According to PBEsol, I on P's site in zinc-blende InP (space group F-43m) (charge +2) has a diagonal element of the isotropic on-site force-constant matrix of I of 3.6 eV/Å².